## FeSn$_2$TaO$_8$ (space group Immm)
r2SCAN+rVV10 results
remark: not the ground state
harmonic average of the effective mass of holes over crystal directions: 2.190 m_0
maximum site-projected spin moment: 4.069 μB

## InAl$_3$SbAs$_3$ (space group Pmm2)
PBEsol results
harmonic average of the effective mass of holes over crystal directions: 0.159 m_0
G$_{VRH}$: 32.69 GPa
Hill Young's modulus E$_H$: 83.55 GPa
ν$_H$: 0.278
estimated Vickers hardness (empirical correlation): 4.936 GPa

## cubic CdS (space group F$\bar{4}$3m), +3% uniaxial deformation along [110], cell otherwise fixed
optB88-vdW results
harmonic average of the effective mass of holes over crystal directions: 0.260 m_0
strain energy per atom: 5.757 meV per atom
uniaxial stress (+ tensile, − compressive): 2.302 GPa
measured: unstrained CdS (wurtzite, zincblende): hole mass = 0.8 m_e (300 K)

## Y$_3$GaO$_6$ (space group Cmc2$_1$)
PBEsol results
remark: doubtful
harmonic average of the effective mass of holes over crystal directions: 1.832 m_0

## BaSr$_3$SeTe$_3$ (space group Amm2), biaxial ε$_∥$ = +2%, (010) plane
GLLB-SC results
harmonic average of the effective mass of holes over crystal directions: 0.489 m_0

## B4P3As (space group Amm2)
GFN1-xTB (tight binding) results
harmonic average of the effective mass of holes over crystal directions: 0.226 m_0
G$_{VRH}$: 133.4 GPa
Hill Young's modulus E$_H$: 313.2 GPa
ν$_H$: 0.173
estimated Vickers hardness (empirical correlation): 20.15 GPa

## montroydite (HgO) (space group Pnma), -0.8% biaxial strain in the (010) plane
rev-vdW-DF2 results
harmonic average of the effective mass of holes over crystal directions: 1.247 m_0
strain energy per atom: 0.867 meV per atom
average of the two in-plane principal stresses (tension taken as positive): -0.895 GPa

## BiAs$_7$S$_{12}$ (space group Pm), with the lattice vectors of BiAs$_7$Se$_{12}$
r2SCAN+D3(BJ) results
harmonic average of the effective mass of holes over crystal directions: 2.201 m_0